Calculations on antiperovskite Sr3SnO [Pm-3m] with MACE-MPA-0 (machine-learned potential) yield a formation energy of -1.57 eV per atom. With PBE0@PBE, we obtain for dipotassium monosulfide (K2S) [Fm-3m] a computed smallest direct gap of 4.528 eV. Calculations on Ag3Bi2SbTe6 [P-3m1] with SevenNet-l3i5 (machine-learned potential) yield a volume of 29.6 Å³ per atom. With SevenNet-0 (machine-learned potential), we obtain for MnCoPd [P3m1] a lowest optical phonon at the zone centre (negative if imaginary) of 105.7 cm⁻¹. With r2SCAN+SOC, we obtain for NbSi5C6 [P3m1] a density of states within about 0.4 eV of the Fermi level of 0.181 states/eV per atom. With DFT (PBE), we obtain for TaMoC2 [P4/mmm] an elastic Debye temperature of 629.8 K. Calculations on ScAlN2 [P4/mmm] ((100) plane strained biaxially by +1.6%) with DFT (PBEsol) (remark: without LO-TO splitting) yield a highest zone-center phonon of 595 cm⁻¹. Calculations on CdSn2ZnO4 [P4mm] with PBE+D3(BJ) yield a computed band gap of 1.06 eV.